ScHfAl2 (Cmmm, No. 65); r2SCAN; modulus of elasticity in shear 63.0 GPa; Young's modulus 156 GPa; Poisson's ratio 0.24; D_calc 6.09 g/cm^3; inverse volume compressibility 98.1 GPa; universal anisotropy 0.96
Sc6CoAl2 (P-62m, No. 189); r2SCAN; modulus of elasticity in shear 38.8 GPa; Young's modulus 99.1 GPa; Poisson's ratio 0.28; D_calc 3.37 g/cm^3; inverse volume compressibility 73.7 GPa; universal anisotropy 0.39